{"compound": "a-Al2O3 on a-InGaZnO4", "system": "O atom (bonded to 1 N at 1.25 Å, 1 Al at 2.00 Å and 1 In at 2.36 Å; bonded to the added N; 1.7 Å into the amorphous Al2O3 from the interface) at an O vacancy with added N (charge +3; spin moment 2 μB; 2.2 Å into the amorphous Al2O3 from the interface) in a stack", "method": "HSE", "remark": "one small model of the interface; includes a wider rearrangement of the stack; atoms move off their sites", "oxygen partial atomic charge (IAO scheme, ground state) [e]": -0.26}
{"compound": "SiO2 on the polar faces of 4H-SiC (model 4)", "system": "O atom (bonded to 2 Si at 1.61 Å with an angle of 148°; 4.0 Å into the amorphous SiO2 from the interface at the C face (000-1) of 4H-SiC) in a stack", "method": "HSE", "remark": "one small model of the interface", "oxygen partial atomic charge (IAO scheme, ground state) [e]": -0.91}
{"compound": "amorphous HfO2 on amorphous SiO2", "system": "O atom (bonded to 3 Hf at 1.92 to 2.13 Å; 3.9 Å from the defect's centre; 3.2 Å into the amorphous HfO2 from the interface) at an O vacancy (charge +2; 5.5 Å into the amorphous HfO2 from the interface) in a stack", "method": "HSE", "remark": "one small model of the interface", "oxygen partial atomic charge (IAO scheme, ground state) [e]": -0.65}
{"compound": "SiO2 on Si0.75Ge0.25(001) pseudomorphic to Si", "system": "O atom (bonded to 2 Si at 1.62 to 1.65 Å with an angle of 133°; 1.6 Å from the defect's centre; 3.0 Å into the amorphous SiO2 from the interface) at a Si dangling bond (backed by three O) (charge 0; spin moment 1 μB; 3.6 Å into the amorphous SiO2 from the interface) in a stack", "method": "HSE", "remark": "one small model of the interface; the alloy is an ordered stand-in", "oxygen partial atomic charge (IAO scheme, ground state) [e]": -0.91}